Simulation summary

| Crystal | Symmetry | Method | Density of states within about 0.4 eV of the Fermi level [states/eV per atom] | Shear modulus (Hill average) [GPa] | Young's modulus (Hill average) [GPa] | Elastic constant C11 [GPa] | Elastic constant C12 [GPa] | Elastic constant C13 [GPa] |
|---|---|---|---|---|---|---|---|---|
| Ti2WTa3C6 | P-3m1 | DFT-PBEsol | 0.324 | 221.5 | 540.5 | 606.7 | 160.0 | 200.6 |